Computed values

Formula	Case	Method	Remark	out-of-plane position relative to the sheet centre plane [Å]	Bader effective charge of Cr, positive for electron loss [e]	Hirshfeld-partitioned spin magnetization on Cr [μB]	net magnetic moment (spin) [μB]	Minimum Cr–N distance [Å]
one Cr atom on unsupported monolayer hexagonal BN containing a Stone-Wales defect	at the lowest-energy site	r2SCAN+rVV10	the atom heals the defect	-2.64	0.10	5.65	6	2.62